{"compound": "orthorhombic HfZr5N3", "space_group": "Cmmm, No. 65", "system": "neutral vacancy on the zirconium sublattice (site 3 of 4), 36-atom simulation cell", "method": "r²SCAN", "mean outward shift of the defect site's first shell of neighbours [Å]": 0.033, "largest shift of a host atom [Å]": 0.106}
{"compound": "trigonal Co2Ga2Sn", "space_group": "P-3m1, No. 164", "system": "neutral vacancy on the gallium sublattice, 30-atom simulation cell", "method": "PBEsol", "mean outward shift of the defect site's first shell of neighbours [Å]": -0.048, "largest shift of a host atom [Å]": 0.243}